Relaxed structures from a DFT study of In on Al's site near the interface of amorphous Al2O3 on amorphous InGa3Zn2O8

They can include metastable forms and reference structures, such as a clean host or a free molecule. Learned potentials proposed many of the starting structures, and made any amorphous part.

A periodic cell (Al51Ga30In11O158Zn20, charge -1, net moment 1 μB), relaxed in HSE06:
270
Lattice="11 0 0 0 11 0 0 0 25.3497" pbc="T T T"
Ga 8.371 3.955 0.217
O 7.868 9.367 0.2
O 0.277 9.902 0.258
In 2.519 3.902 0.413
Zn 7.556 0.316 0.706
Zn 3.589 0.681 0.679
O 5.596 7.193 0.669
Ga 5.534 5.241 0.943
Ga 9.581 9.085 0.913
Ga 3.445 7.343 0.97
O 3.679 5.473 1.105
O 8.952 5.509 1.122
O 5.783 3.19 1.191
In 10.985 6.195 1.239
O 1.515 7.722 1.159
O 8.98 2.87 1.583
O 0.332 0.986 1.731
O 2.967 2.301 1.665
Zn 10.925 2.873 1.659
O 3.278 10.107 1.726
Zn 1.428 9.7 1.882
O 8.976 10.547 2.117
O 6.277 0.355 2.18
O 0.763 4.474 2.312
O 9.872 7.805 2.311
Ga 6.041 2.1 2.61
O 3.933 7.813 2.74
O 5.983 5.524 2.77
Zn 8.299 6.408 2.759
Ga 10.272 0.383 3.14
O 7.242 8.007 3.061
Zn 8.708 3.65 3.293
Ga 5.613 7.298 3.328
Ga 3.843 9.869 3.441
Ga 2.825 2.019 3.453
In 7.283 10.011 3.466
O 0.368 9.84 3.582
O 4.648 2.542 3.848
O 0.935 6.728 3.845
O 7.279 2.447 3.925
Zn 4.778 4.582 3.908
Ga 10.7 8.082 3.954
O 2.863 0.35 4.118
Ga 1.258 4.816 4.06
O 9.988 1.866 4.255
O 8.688 5.241 4.292
Zn 2.788 7.133 4.273
O 5.414 9.728 4.365
O 1.753 2.957 4.56
O 3.092 5.216 4.643
O 8.648 10.678 4.918
O 2.951 8.907 4.998
O 5.142 7.201 5.144
Zn 1.597 10.331 5.112
Ga 8.292 1.515 5.206
Ga 5.464 2.447 5.563
O 5.892 4.253 5.611
O 10.023 8.018 5.628
O 0.508 4.705 5.795
Zn 10.68 2.918 5.866
Ga 4.607 8.83 5.955
O 6.623 1.127 6.077
In 7.803 4.974 6.2
Zn 4.8 5.85 6.422
O 8.733 2.854 6.494
In 2.425 3.867 6.51
Zn 10.736 6.334 6.579
O 4.027 2.436 6.729
In 9.11 9.576 6.7
O 0.582 10.287 6.701
O 4.53 10.421 6.969
O 7.087 9.158 7.207
O 0.943 2.485 7.439
Ga 6.301 10.805 7.368
O 9.178 5.727 7.471
O 1.302 7.061 7.487
Zn 1.49 0.618 7.741
O 3.613 5.082 7.736
O 6.31 5.992 7.654
O 4.214 8.022 7.759
Ga 0.846 8.756 7.8
O 8.836 0.251 8.087
Ga 4.425 1.915 8.441
In 8.035 2.213 8.495
O 10.107 8.876 8.511
Ga 3.857 9.762 8.644
O 6.11 1.16 8.679
Zn 2.861 6.689 8.687
In 6.178 7.808 8.765
O 3.135 0.717 8.859
O 2.045 9.479 8.938
Ga 5.455 4.819 8.957
O 7.127 3.986 9.095
Ga 0.371 2.738 9.213
Zn 8.787 5.123 9.238
O 9.656 3.224 9.544
O 5.48 9.68 9.596
O 0.244 0.865 9.701
O 4.48 3.289 9.654
Ga 9.579 10.922 9.797
O 1.588 3.956 9.87
Ga 9.486 7.898 9.931
O 4.877 6.286 9.972
O 7.768 7.295 9.994
Zn 1.924 0.051 10.342
O 10.061 6.234 10.394
Zn 6.306 0.214 10.53
O 8.213 1.016 10.57
O 2.147 6.892 10.646
Ga 3.076 3.362 10.832
O 9.702 9.448 11.037
In 0.732 5.413 11.225
O 2.998 9.82 11.324
O 2.45 1.757 11.518
In 9.173 2.62 11.653
Zn 7.782 6.271 11.734
Ga 4.415 6.379 11.761
Ga 2.224 8.299 11.857
O 5.336 0.915 12.06
O 10.955 3.618 12.11
O 8.123 4.41 12.137
O 3.543 4.681 12.053
O 6.064 6.985 12.383
Zn 3.663 0.152 12.533
O 10.31 1.128 12.799
Ga 1.091 1.559 12.807
O 0.669 8.368 12.94
Ga 9.861 9.062 12.87
O 3.49 7.486 12.995
O 8.543 7.718 13.155
O 0.631 5.71 13.343
Ga 6.187 1.705 13.429
O 1.989 0.087 13.545
O 5.911 3.497 13.632
Ga 6.732 8.245 13.571
O 8.03 2.079 13.658
Al 7.708 3.973 13.793
Zn 4.107 4.102 13.774
O 6.626 10.042 13.824
Al 0.145 4.108 13.875
O 1.383 2.836 14.039
Al 0.839 7.16 14.251
O 9.753 10.082 14.387
Ga 9.463 0.968 14.55
O 9.494 4.148 14.616
O 7.247 5.421 14.715
Al 3.791 7.518 14.836
O 4.209 5.697 15.012
O 5.795 7.614 15.12
O 3.411 9.32 15.123
O 5.56 1.306 15.18
Al 2.07 10.524 15.186
O 2.16 6.839 15.298
O 10.565 7.537 15.347
In 8.885 6.437 15.357
Al 6.548 10.808 15.385
O 3.325 3.436 15.54
Al 5.823 5.785 15.716
O 10.557 1.963 15.829
Al 1.53 2.555 15.818
O 0.863 4.331 15.87
Al 2.567 5.151 15.862
Al 9.989 9.137 15.945
O 8.141 0.354 15.951
O 2.368 1.009 16.064
O 8.318 8.404 16.075
O 0.696 9.821 16.088
Al 4.827 2.676 16.184
Al 9.816 3.552 16.409
O 5.81 4.121 16.568
O 5.788 9.784 16.565
Al 6.698 8.228 16.763
Al 4.123 9.35 16.772
O 8.131 2.849 16.974
O 9.027 5.121 16.999
O 4.104 7.633 17.02
O 6.74 6.391 17.189
Al 7.366 4.412 17.386
Al 8.061 1.197 17.506
O 2.654 5.309 17.61
O 2.96 10.217 17.645
O 4.403 1.936 17.688
O 1.637 2.594 17.779
Al 1.208 9.656 17.797
Al 2.777 1.047 17.927
Al 2.926 6.981 18.144
O 10.424 3.474 18.206
O 1.484 7.979 18.222
O 10.301 9.155 18.158
Al 1.274 4.356 18.337
O 6.638 0.606 18.359
O 9.481 0.844 18.498
O 6.949 8.532 18.504
O 1.013 0.251 18.608
Al 0.039 1.829 18.563
O 0.212 5.752 18.582
Al 9.553 5.079 18.93
Al 7.341 6.824 18.944
Al 10.834 7.461 18.946
O 7.574 4.791 19.107
O 9.086 6.874 19.092
Al 5.235 1.547 19.227
Al 6.476 10.047 19.425
Al 9.571 10.282 19.367
O 4.797 9.367 19.624
O 3.487 0.947 19.689
O 3.545 6.81 19.77
O 6.055 2.905 20.145
O 1.969 4.27 20.07
O 6.045 6.447 20.107
O 8.076 10.124 20.236
O 0.576 1.922 20.273
Al 1.097 0.176 20.493
Al 6.232 4.701 20.526
O 5.803 0.46 20.64
Al 4.994 7.847 20.614
O 2.192 9.753 20.591
O 9.876 4.712 20.662
O 0.281 7.51 20.666
Al 3.871 10.474 20.678
Al 3.033 5.511 20.819
O 10.547 10.359 20.792
Al 1.406 3.061 21.253
O 4.451 4.599 21.382
Al 6.666 1.816 21.49
Al 0.131 5.842 21.517
Al 1.816 8.162 21.524
O 6.346 8.647 21.543
O 1.89 6.268 21.921
O 3.686 8.221 21.867
Al 7.712 9.6 21.888
O 8.342 2.357 21.971
O 7.273 4.882 22.03
Al 8.962 4.231 22.134
O 1.111 0.415 22.286
O 2.773 2.465 22.262
O 0.501 4.006 22.392
O 4.002 10.943 22.483
Al 10.724 10.195 22.598
Al 4.224 3.397 22.661
O 9.863 6.049 22.747
O 9.191 9.072 22.714
O 7.199 0.121 22.843
O 5.709 2.457 22.846
O 0.906 8.837 23.027
Al 2.579 0.839 23.051
Al 6.653 5.778 23.434
O 5.089 6.412 23.379
Al 8.533 1.385 23.464
Al 9.331 7.486 23.536
Al 4.295 7.927 23.467
Al 5.467 10.825 23.511
O 10.03 0.492 23.866
O 9.322 3.781 23.93
O 7.656 7.127 24.01
Al 0.087 3.978 24.065
O 5.475 9.157 24.109
O 4.11 3.495 24.417
O 2.967 8.035 24.618
O 2.154 0.565 24.698
Al 5.763 2.594 24.769
O 6.695 4.603 24.823
Al 1.131 8.398 24.77
O 5.164 0.869 24.893
O 7.579 1.914 24.862
O 0.969 5.161 25.001
O 10.346 7.711 24.972
Al 6.654 8.203 25.042
O 0.559 2.6 25.06
Al 0.443 0.76 25.221

A periodic cell (Al103Ga60In21O316Zn40), relaxed in HSE06:
540
Lattice="11 11 0 -11 11 0 0 0 25.3497" pbc="T T T"
Ga -2.634 3.933 0.216
O -3.143 9.359 0.222
O 7.861 9.361 0.222
Ga -2.633 14.936 0.221
O 0.272 9.899 0.274
O 0.274 20.897 0.268
In 2.529 3.895 0.397
In 2.523 14.898 0.399
O -5.397 7.192 0.696
O 5.615 7.191 0.723
Zn -3.487 11.3 0.694
Zn 7.531 11.305 0.693
Zn -7.41 11.686 0.678
Zn 3.583 11.683 0.666
Ga -1.424 9.083 0.923
Ga -5.463 16.239 0.945
Ga 5.538 16.24 0.944
Ga -1.422 20.082 0.92
Ga 3.428 7.33 0.983
Ga 3.44 18.332 0.977
O -2.062 5.49 1.139
O 3.681 5.464 1.119
O 3.681 16.464 1.115
In -0.032 6.189 1.234
O 1.504 7.715 1.176
O -5.22 14.181 1.198
O 5.785 14.188 1.194
O -2.059 16.489 1.153
In -0.031 17.188 1.23
O 1.51 18.712 1.171
O -2.02 2.857 1.594
O -2.024 13.861 1.601
O 0.336 0.994 1.73
Zn -0.07 2.883 1.653
O -7.725 10.126 1.749
O 3.273 10.127 1.743
O 0.333 11.993 1.728
O -8.038 13.309 1.678
O 2.964 13.306 1.667
Zn -0.076 13.88 1.651
Zn -9.567 9.69 1.88
Zn 1.432 9.691 1.883
O -2.031 10.537 2.141
O 8.974 10.539 2.139
O -4.728 11.352 2.199
O 6.279 11.356 2.189
O -1.132 7.796 2.325
O 0.737 15.483 2.333
O -1.13 18.8 2.323
O 0.722 4.487 2.352
Ga -4.96 13.098 2.616
Ga 6.042 13.1 2.61
O -7.076 7.816 2.748
O 3.92 7.821 2.748
O -5.02 5.519 2.78
Zn -2.707 6.411 2.763
O -5.019 16.511 2.783
Zn -2.7 17.416 2.775
O -3.761 7.999 3.105
O 7.242 8.002 3.107
Ga -0.72 11.385 3.124
Ga 10.282 11.387 3.125
Zn -2.316 3.667 3.274
Ga -5.397 7.293 3.325
Ga 5.605 7.291 3.302
Zn -2.327 14.68 3.276
Ga 2.821 13.023 3.45
Ga -7.16 9.885 3.46
Ga 3.842 9.886 3.453
In -3.722 10.005 3.472
In 7.281 10.009 3.468
Ga -8.182 13.024 3.461
O 0.366 9.842 3.586
O 0.367 20.843 3.585
O 0.945 6.738 3.901
O -3.725 13.449 3.939
O 7.274 13.446 3.939
O -6.354 13.545 3.859
O 4.649 13.546 3.852
Zn -6.235 15.58 3.904
Zn 4.767 15.582 3.901
O 0.934 17.734 3.89
Ga -0.297 8.085 3.959
Ga -0.3 19.088 3.958
Ga 1.253 4.829 4.083
O -8.139 11.364 4.146
O 2.862 11.365 4.136
Ga 1.25 15.824 4.069
O -1.001 1.833 4.281
O -2.312 5.237 4.299
Zn 2.802 7.142 4.296
O -1.002 12.827 4.283
O -2.316 16.241 4.314
Zn 2.791 18.137 4.282
O -5.592 9.74 4.389
O 5.412 9.763 4.383
O 1.752 2.961 4.58
O 1.751 13.958 4.567
O 3.095 5.213 4.668
O 3.09 16.211 4.653
O -8.061 8.916 5.009
O 2.95 8.926 5.013
O -2.394 10.67 4.954
O 8.611 10.672 4.953
O -5.881 7.206 5.149
O 5.122 7.222 5.134
Zn -9.416 10.34 5.116
Zn 1.589 10.343 5.109
Ga -2.703 12.515 5.208
Ga 8.299 12.515 5.209
O -0.974 8.027 5.635
Ga -5.53 13.46 5.563
Ga 5.476 13.455 5.556
O -5.103 15.263 5.621
O 5.899 15.261 5.616
O -0.982 19.028 5.633
O 0.519 4.7 5.828
O 0.51 15.697 5.809
Zn -0.299 2.906 5.864
Zn -0.308 13.907 5.859
Ga -6.412 8.833 5.964
Ga 4.608 8.854 5.956
O -4.372 12.154 6.107
O 6.639 12.162 6.122
In -3.197 4.973 6.196
In -3.202 15.974 6.217
Zn 4.801 5.867 6.406
Zn 4.794 16.851 6.424
O -2.25 2.854 6.495
In 2.433 3.864 6.522
O -2.253 13.848 6.499
In 2.43 14.863 6.501
Zn -0.259 6.341 6.589
Zn -0.267 17.336 6.57
In -1.893 9.575 6.705
In 9.107 9.578 6.708
O 0.58 10.302 6.698
O -6.958 13.447 6.743
O 4.042 13.449 6.73
O 0.562 21.297 6.699
O -6.481 10.425 6.981
O 4.537 10.441 6.981
O -3.912 9.174 7.232
O 7.09 9.175 7.237
Ga -4.714 10.81 7.359
Ga 6.304 10.819 7.386
O 0.956 13.48 7.446
O 0.955 2.469 7.451
O -1.828 5.729 7.46
O 1.317 7.069 7.491
O -1.819 16.727 7.472
O 1.3 18.072 7.474
O -4.698 17.023 7.648
O 3.627 5.092 7.731
O -4.701 5.996 7.661
O 3.596 16.087 7.729
O -6.796 8.03 7.776
O 4.217 8.049 7.772
Ga 0.853 8.764 7.785
Zn -9.514 11.595 7.777
Zn 1.497 11.606 7.766
Ga 0.84 19.76 7.788
O -2.13 11.262 8.089
O 8.851 11.255 8.098
Ga 4.437 12.93 8.44
O -0.89 8.858 8.473
Ga -6.561 12.921 8.452
In -2.961 13.204 8.486
In 8.041 13.214 8.479
O -0.897 19.867 8.502
Zn 2.881 6.711 8.69
Ga -7.15 9.769 8.66
Ga 3.861 9.786 8.654
O -4.882 12.152 8.688
O 6.118 12.174 8.699
Zn 2.843 17.682 8.686
In -4.829 7.814 8.772
In 6.169 7.825 8.78
O -8.974 9.53 8.91
O 2.04 9.529 8.912
O -7.853 11.735 8.882
O 3.149 11.741 8.875
Ga -5.559 15.834 8.93
O -3.881 14.987 9.018
Ga 5.463 15.828 8.966
O -3.869 3.985 9.088
Ga 0.374 2.745 9.224
Zn -2.212 5.132 9.233
Ga 0.371 13.745 9.212
Zn -2.219 16.114 9.235
O -1.35 3.218 9.517
O -1.348 14.217 9.543
O -5.531 9.678 9.614
O 5.478 9.709 9.617
O 4.477 14.306 9.647
O 0.249 0.871 9.708
O 0.262 11.883 9.703
O -6.505 14.299 9.656
O 1.618 3.965 9.825
Ga -1.398 10.95 9.794
Ga 9.586 10.93 9.805
Ga -1.505 7.922 9.92
O 1.585 14.957 9.878
Ga -1.519 18.898 9.924
O -6.12 6.291 9.98
O 4.861 6.293 9.961
O -3.221 7.317 9.972
O -3.237 18.307 9.989
O -0.92 6.251 10.346
Zn -9.062 11.086 10.373
Zn 1.938 11.058 10.362
O -0.96 17.227 10.391
Zn -4.695 11.212 10.535
O 2.141 6.939 10.643
Zn 6.289 11.25 10.566
O -2.781 12.016 10.564
O 8.217 12.015 10.572
O 2.091 17.889 10.609
Ga 3.086 3.368 10.828
Ga 3.077 14.358 10.835
O -1.205 9.485 10.989
O -1.286 20.453 11.022
In 0.759 5.439 11.164
In 0.705 16.399 11.228
O -8.013 9.809 11.315
O 2.995 9.814 11.343
O -8.544 12.775 11.533
O 2.441 12.757 11.517
In -1.846 2.611 11.651
Zn -3.154 6.326 11.748
In -1.832 13.6 11.678
Zn -3.203 17.276 11.739
Ga 4.415 6.383 11.759
Ga 4.466 17.358 11.779
Ga 2.223 19.274 11.834
Ga 2.209 8.305 11.921
O -0.02 3.591 11.971
O 3.533 4.691 12.044
O -5.667 11.912 12.054
O 5.331 12.025 12.078
O -0.046 14.583 12.122
O -2.873 15.405 12.117
O 3.579 15.665 12.05
O -2.784 4.468 12.15
O -4.908 6.924 12.433
O 6.067 6.976 12.366
Zn 3.679 11.17 12.54
Zn -7.305 11.096 12.554
O -0.657 1.161 12.815
Ga 1.13 1.564 12.846
Ga -1.131 9.118 12.845
O -0.71 12.066 12.806
Ga 1.068 12.546 12.802
O 0.672 19.353 12.922
Ga -1.136 20.057 12.864
O 3.493 7.475 12.998
O -2.489 7.865 12.959
O 0.634 8.338 12.998
O 3.505 18.478 12.964
O -2.458 18.724 13.122
O 0.626 5.667 13.284
O 0.635 16.695 13.327
Ga -4.829 12.724 13.424
Ga 6.219 12.851 13.419
O 1.969 11.064 13.513
Ga 6.723 8.238 13.56
Ga -4.232 8.255 13.564
O -8.979 11.094 13.559
O -2.98 13.078 13.646
O 8.059 13.116 13.607
O -5.096 14.518 13.592
Al 0.075 4.07 13.692
O 6.023 14.66 13.691
Al -3.153 4.094 13.837
Zn 4.099 4.126 13.78
O -4.415 10.049 13.828
O 6.615 10.035 13.776
Al -3.298 14.982 13.779
Zn 4.151 15.124 13.775
Al 0.159 15.098 13.904
O 1.382 13.807 14.034
O 1.327 2.891 14.069
Al 0.851 18.145 14.238
Al 0.7 7.071 14.281
O -1.276 10.028 14.438
O 9.767 10.091 14.369
O -1.436 4.036 14.596
Ga -1.561 11.93 14.574
Ga 9.484 11.992 14.559
O -1.51 15.141 14.616
O -3.755 16.431 14.696
O -3.471 5.614 14.798
Al -7.182 7.516 14.815
Al 3.731 7.505 14.845
O 4.187 5.71 15.022
O 4.26 16.703 15.007
O -5.203 7.62 15.104
O 5.803 7.617 15.113
O -7.588 9.311 15.12
O 3.405 9.316 15.083
Al 2.04 10.484 15.149
O 5.571 12.351 15.127
Al -8.923 10.524 15.207
O -5.473 12.326 15.166
O 2.081 6.805 15.278
O -0.663 7.302 15.335
Al 6.547 10.832 15.322
O 2.19 17.825 15.266
O -0.43 18.526 15.324
Al -4.5 10.825 15.381
In -2.114 17.427 15.375
O 3.305 3.445 15.532
O 3.355 14.431 15.511
Al -5.082 5.787 15.634
Al -5.182 16.799 15.704
Al -2.214 6.51 15.759
O -0.466 12.947 15.822
Al 1.532 13.543 15.808
O 0.891 15.33 15.825
O -0.408 1.929 15.876
Al 1.498 2.544 15.854
Al 2.556 5.145 15.894
O -2.899 11.344 15.945
O 8.133 11.392 15.906
Al 2.595 16.144 15.851
Al -0.997 20.132 15.917
Al -1.024 9.012 15.956
O 0.711 9.668 16.036
O 2.322 11.971 16.042
O 0.87 4.298 16.113
O -2.709 8.234 16.108
O 8.333 8.409 16.052
O -8.62 12.017 16.063
O 0.697 20.815 16.089
Al -6.203 13.685 16.194
Al 4.86 13.697 16.167
Al -1.088 3.592 16.395
Al -1.227 14.521 16.41
O 5.794 9.809 16.518
O -5.202 15.127 16.546
O 5.885 15.127 16.491
O -5.228 9.786 16.563
Al 6.707 8.244 16.729
Al 4.131 9.363 16.721
Al -4.376 8.208 16.777
Al -6.893 9.35 16.778
O -1.935 5.193 16.938
O -2.81 2.883 16.953
O -6.863 7.638 17.041
O 4.072 7.647 16.975
O -2.897 13.833 16.977
O -1.989 16.1 16.996
O -4.233 6.375 17.178
O -4.261 17.398 17.176
Al -3.592 4.42 17.369
Al -3.657 15.404 17.387
Al -2.961 12.18 17.508
Al 8.082 12.224 17.476
O 2.702 5.327 17.632
O -8.059 10.217 17.639
O 2.971 10.207 17.622
O 2.659 16.303 17.599
O -6.602 12.94 17.698
O 4.409 12.947 17.656
O 1.635 2.555 17.824
Al 1.219 9.634 17.762
O 1.64 13.586 17.752
Al 1.191 20.648 17.809
Al -8.231 12.044 17.947
Al 2.781 12.036 17.902
O -0.721 9.129 18.098
Al 2.938 17.974 18.143
O -0.597 3.481 18.23
Al 2.946 6.996 18.158
O 1.489 7.978 18.244
O -0.579 14.457 18.187
O 1.489 18.965 18.209
O -0.694 20.145 18.168
Al 1.266 4.359 18.259
O 6.649 11.632 18.328
Al 1.275 15.348 18.331
O -4.378 11.591 18.363
O -4.071 8.522 18.503
O 6.949 8.549 18.467
O -1.526 11.823 18.478
O 9.47 11.835 18.498
Al 0.035 12.81 18.539
Al 0.029 1.829 18.581
O 0.215 5.755 18.587
O -10.003 11.234 18.63
O 1.007 11.226 18.573
O 0.205 16.738 18.568
Al -1.457 16.072 18.925
Al -3.664 17.839 18.925
Al -0.167 18.45 18.937
Al -1.428 5.072 18.965
Al -3.651 6.824 18.953
Al -0.153 7.451 18.961
O -3.393 4.793 19.09
O -1.907 6.876 19.096
O -3.436 15.786 19.102
O -1.919 17.868 19.074
Al -5.77 12.54 19.238
Al 5.241 12.561 19.204
Al -1.433 10.258 19.341
Al -4.532 10.042 19.44
Al 6.483 10.072 19.377
Al 9.562 10.274 19.369
O -6.212 9.363 19.633
O 4.828 9.367 19.643
O -7.507 11.931 19.697
O 3.5 11.945 19.656
O 3.559 6.828 19.782
O 3.546 17.798 19.771
O 1.964 4.274 20.047
O -4.954 6.436 20.099
O 6.056 6.46 20.103
O -4.95 13.907 20.147
O 6.058 13.917 20.131
O 1.966 15.257 20.062
O -2.919 10.103 20.227
O 8.058 10.095 20.231
O 0.586 12.902 20.244
O 0.558 1.911 20.296
Al -9.926 11.166 20.508
Al 1.099 11.156 20.47
Al -4.766 15.709 20.523
Al 6.232 15.7 20.53
Al -6.011 7.837 20.613
Al 5.005 7.85 20.64
O -8.825 9.742 20.599
O 2.213 9.754 20.589
O 5.81 11.473 20.617
O -1.121 4.715 20.688
O 0.285 7.508 20.68
Al -7.148 10.458 20.687
Al 3.889 10.486 20.668
O -5.182 11.457 20.652
O -1.134 15.708 20.657
O 0.277 18.498 20.659
Al 3.031 5.505 20.8
O -0.444 10.327 20.762
Al 3.027 16.499 20.817
O -0.477 21.353 20.807
Al 1.41 3.07 21.234
Al 1.396 14.044 21.242
O 4.455 4.608 21.385
O 4.45 15.599 21.387
Al 0.146 5.836 21.536
Al 1.831 8.157 21.528
O -4.653 8.637 21.536
Al -4.332 12.825 21.488
Al 6.664 12.822 21.481
Al 0.123 16.836 21.51
Al 1.806 19.15 21.526
O 6.337 8.61 21.62
O 1.903 6.265 21.92
O -7.319 8.209 21.869
O 3.689 8.216 21.887
Al -3.287 9.59 21.884
Al 7.701 9.584 21.891
O 1.882 17.253 21.919
O -3.727 4.883 22.032
O -2.657 13.352 21.979
O 8.337 13.355 21.975
O -3.731 15.881 22.035
Al -2.041 4.223 22.144
Al -2.039 15.227 22.137
O -9.896 11.392 22.303
O 1.103 11.409 22.266
O -8.227 13.458 22.251
O 2.768 13.456 22.253
O 0.524 4.011 22.398
O 0.487 14.984 22.384
O -7.002 10.934 22.488
O 4.011 10.947 22.476
Al -0.274 10.183 22.58
Al -0.287 21.181 22.608
O -1.805 9.065 22.71
Al -6.777 14.392 22.652
Al 4.218 14.388 22.656
O -1.136 17.041 22.75
O -1.818 20.063 22.726
O -1.12 6.043 22.772
O 7.194 11.112 22.846
O 5.708 13.458 22.842
O -3.794 11.102 22.858
O -5.292 13.45 22.85
O 0.91 8.835 23.034
Al -8.427 11.837 23.049
Al 2.572 11.826 23.036
O 0.894 19.816 23.035
Al -4.347 5.775 23.437
O -5.912 6.412 23.407
O 5.086 6.405 23.444
Al -4.347 16.772 23.442
Al -1.667 7.484 23.539
Al -6.712 7.925 23.471
Al 4.294 7.923 23.484
Al -5.532 10.82 23.509
Al 5.467 10.812 23.517
Al -2.47 12.365 23.465
Al 8.526 12.371 23.461
Al -1.673 18.476 23.541
O -1.674 3.777 23.937
O -0.965 11.482 23.864
O 10.023 11.485 23.88
O -1.68 14.787 23.942
O -3.343 7.124 24.015
O -3.341 18.112 24.035
Al 0.091 3.982 24.063
O -5.53 9.151 24.113
O 5.46 9.155 24.149
Al 0.085 14.973 24.06
O -6.891 14.482 24.414
O 4.108 14.486 24.414
O 2.961 8.03 24.638
O 2.964 19.032 24.631
O -8.843 11.569 24.703
O 2.15 11.557 24.687
O -4.306 4.597 24.826
Al 1.126 8.396 24.776
Al -5.233 13.591 24.767
Al 5.763 13.593 24.763
O -4.307 15.589 24.832
Al 1.126 19.388 24.775
O -5.82 11.858 24.906
O 5.172 11.865 24.899
O -3.414 12.91 24.868
O 7.58 12.915 24.864
O 0.97 5.156 25.019
O -0.662 7.712 24.985
Al -4.352 8.195 25.042
O 0.967 16.154 25.005
O -0.662 18.703 24.985
O 0.563 2.604 25.064
Al 6.65 8.191 25.055
O 0.56 13.599 25.062
Al 0.441 0.76 25.216
Al 0.439 11.755 25.212
